DFT results

| Crystal | Case | Functional | Remark | ¹¹B Fermi contact term A_iso [MHz] | ¹¹B anisotropic hyperfine constant b (A∥ = a + 2b) [MHz] |
|---|---|---|---|---|---|
| h-BN | H interstitial, at the measured lattice, charge 0, spin 1/2, about C3v symmetry, nucleus: B with 1 H at 1.37 Å and 3 N at 1.48 Å, 1.37 Å from the atom with the most spin | HSE06 hybrid DFT | this charge is never the stable one; in a test radical the isotropic part was over 25% off the all-electron value | -28.1 | 8.84 |